Simulation summary

[HSE06 ΔSCF on r2SCAN+rVV10 geometries] bare (001) surface of monoclinic HfO2, Cl atom (in AlCl2; bonded to Al) of reacted AlCl3 (split into AlCl2 (on Hf and O) and Cl (on Hf)), coverage 0.95 per nm² (remark: its lab check passed, but had no case like this; the surface is metastable, as it has a lower form; other products may be lower): core-level Cl 2p3/2 binding energy (from the vacuum level of the adsorbate-free surface, calibrated to one measured line) = 203.98 eV